Simulation summary

We ran DFT-PBE on GeSi3 (C2/m) and found that its minimum interatomic distance excluding H atoms is 2.372 Å.
When Ge2Si (C2/c) is calculated with DFT-r2SCAN, the minimum interatomic distance excluding H atoms is 2.359 Å.
We ran DFT-PBE on GeSi2 (C2/m) and found that its minimum interatomic distance excluding H atoms is 2.373 Å.
We ran DFT-PBEsol on SiGe (C2/c) and found that its minimum interatomic distance excluding H atoms is 2.355 Å.
We ran DFT-PBE on ordered Ge0.2Si0.8 (C2/m) and found that its minimum interatomic distance excluding H atoms is 2.369 Å.